Calculated properties

According to r2SCAN meta-GGA, Ba2AlGe3 (Pmm2) has an unscreened Drude plasma frequency ħω_p of 3.72 eV, a lowest unscreened intraband plasma energy over electric-field directions of 2.14 eV, a lowest plasmon energy of 11.42 eV, a percentage of solar radiation absorbed by an opaque slab of 52 %, a T_vis of a 10 nm film of 32 % and a width of the photon-energy range with hyperbolic dispersion of 0.00 eV. At the r2SCAN meta-GGA level, V2Al3 (P4/m) shows an unscreened Drude plasma frequency ħω_p of 3.49 eV, a lowest unscreened intraband plasma energy over electric-field directions of 3.26 eV, a lowest plasmon energy of 17.61 eV, a −Re(ε)/Im(ε) at a wavelength of 633 nm of 0.00, a percentage of solar radiation absorbed by an opaque slab of 43 % and a T_vis of a 10 nm film of 28 %.